Computed values

Compound, Symmetry, Method, Remark, E_form [eV atom⁻¹]
Pt₂S₆Sn, P3̄1m, DFT-LDA, doubtful: it includes the strain energy of another functional's geometry, -0.5